We ran r2SCAN+rVV10 on BaAl2Se4 [Cccm] (at 300 K) and found that its median vg (heat carriers, highest-κ direction) is 1.5 km/s and its median relaxation time τ of the heat carriers in the direction of maximum thermal conductivity is 9.4 ps.

We ran DFT (r2SCAN) on NbAu2 [P6/mmm] (calculated at 300 K) (remark: These force constants put the top of the spectrum at 198 cm⁻¹, where frozen waves give 189, so the fit is doubtful) and found that its median vg (heat carriers, lowest-κ direction) is 1.6 km/s and its median lifetime of heat-carrying phonons along the direction of lowest thermal conductivity is 10 ps.

We ran r2SCAN+rVV10 on SiAsSe [Pnna] (calculated at 300 K) and found that its median vg (heat carriers, highest-κ direction) is 2.1 km/s and its median relaxation time τ of the heat carriers in the direction of maximum thermal conductivity is 31 ps.

We ran r2SCAN+rVV10 on InCrSe3 [Pnma] (calculated at 300 K) and found that its median vg (heat carriers, lowest-κ direction) is 1.3 km/s and its median lifetime of heat-carrying phonons along the direction of lowest thermal conductivity is 79 ps.

We ran DFT (r2SCAN) on YTOS (Y2Ti2O5S2) [I4/mmm] (calculated at 300 K) and found that its median vg (heat carriers, highest-κ direction) is 3.0 km/s and its median relaxation time τ of the heat carriers in the direction of maximum thermal conductivity is 5.9 ps.

We ran r2SCAN+U on Ni5O8 [R-3m] (calculated at 300 K) and found that its median vg (heat carriers, lowest-κ direction) is 2.6 km/s and its median lifetime of heat-carrying phonons along the direction of lowest thermal conductivity is 39 ps.

When InSbS [C2/m] (calculated at 600 K) is calculated with r2SCAN+rVV10, the median vg (heat carriers, highest-κ direction) is 1.4 km/s and the median relaxation time τ of the heat carriers in the direction of maximum thermal conductivity is 10 ps.

We ran r2SCAN+U on barium nickel pyrophosphate (BaNiP2O7) [P-1] (calculated at 600 K) and found that its median vg (heat carriers, highest-κ direction) is 1.8 km/s and its median relaxation time τ of the heat carriers in the direction of maximum thermal conductivity is 2.0 ps.

When NiCo3O8 [R-3m] (at 600 K) is calculated with r2SCAN+U+rVV10, the median vg (heat carriers, highest-κ direction) is 4.3 km/s and the median relaxation time τ of the heat carriers in the direction of maximum thermal conductivity is 9.0 ps.

We ran DFT (r2SCAN) on ε-bismuth(III) oxide [Pccn] (calculated at 300 K) and found that its median vg (heat carriers, highest-κ direction) is 1.4 km/s and its median relaxation time τ of the heat carriers in the direction of maximum thermal conductivity is 7.4 ps.

When SnTe2Se6 [C2/m] (calculated at 300 K) is calculated with r2SCAN+rVV10, the median vg (heat carriers, highest-κ direction) is 1.6 km/s and the median relaxation time τ of the heat carriers in the direction of maximum thermal conductivity is 12 ps.

When CuAuSe2S2 [P2_1/m] (calculated at 300 K) is calculated with DFT (r2SCAN), the median vg (heat carriers, lowest-κ direction) is 1.2 km/s and the median lifetime of heat-carrying phonons along the direction of lowest thermal conductivity is 47 ps.

We ran DFT (r2SCAN) on K2EuF6 [Immm] (at 300 K) and found that its median vg (heat carriers, lowest-κ direction) is 1.5 km/s and its median lifetime of heat-carrying phonons along the direction of lowest thermal conductivity is 8.6 ps.

When ZrPO4 [Cm] (calculated at 300 K) is calculated with DFT (r2SCAN), the median vg (heat carriers, lowest-κ direction) is 2.1 km/s and the median lifetime of heat-carrying phonons along the direction of lowest thermal conductivity is 12 ps.

We ran r2SCAN+rVV10 on NaSnP [P6_3mc] (calculated at 600 K) and found that its median vg (heat carriers, lowest-κ direction) is 1.3 km/s and its median lifetime of heat-carrying phonons along the direction of lowest thermal conductivity is 5.6 ps.

When SrSb2O6 [P63/mcm] (at 600 K) is calculated with DFT (r2SCAN), the median vg (heat carriers, highest-κ direction) is 2.3 km/s and the median relaxation time τ of the heat carriers in the direction of maximum thermal conductivity is 6.8 ps.

We ran r2SCAN+rVV10 on Ba2TmInSe5 [Cmc21] (at 300 K) and found that its median vg (heat carriers, lowest-κ direction) is 1.3 km/s and its median lifetime of heat-carrying phonons along the direction of lowest thermal conductivity is 22 ps.

When BaGd2O4 [Pnma] (calculated at 600 K) is calculated with DFT (r2SCAN), the median vg (heat carriers, lowest-κ direction) is 1.9 km/s and the median lifetime of heat-carrying phonons along the direction of lowest thermal conductivity is 9.7 ps.

When AlCrSe3 [Pnma] (calculated at 600 K) is calculated with DFT (r2SCAN), the median vg (heat carriers, highest-κ direction) is 1.9 km/s and the median relaxation time τ of the heat carriers in the direction of maximum thermal conductivity is 14 ps.

When Mg2Al2S5 [P-3m1] (calculated at 300 K) is calculated with r2SCAN+rVV10, the median vg (heat carriers, highest-κ direction) is 2.8 km/s and the median relaxation time τ of the heat carriers in the direction of maximum thermal conductivity is 8.5 ps.

We ran r2SCAN+U on Cr2VO5 [I4_1/amd] (calculated at 300 K) and found that its median vg (heat carriers, lowest-κ direction) is 2.8 km/s and its median lifetime of heat-carrying phonons along the direction of lowest thermal conductivity is 13 ps.

We ran r2SCAN+rVV10 on Cu2MoSe4 [I-42m] (calculated at 600 K) and found that its median vg (heat carriers, highest-κ direction) is 1.6 km/s and its median relaxation time τ of the heat carriers in the direction of maximum thermal conductivity is 8.7 ps.

When CaCu2O4 [Pmna] (calculated at 600 K) is calculated with DFT (r2SCAN), the median vg (heat carriers, highest-κ direction) is 2.3 km/s and the median relaxation time τ of the heat carriers in the direction of maximum thermal conductivity is 3.8 ps.

When CsIn7S9 [Pmmn] (calculated at 600 K) is calculated with r2SCAN+rVV10, the median vg (heat carriers, lowest-κ direction) is 0.97 km/s and the median lifetime of heat-carrying phonons along the direction of lowest thermal conductivity is 6.5 ps.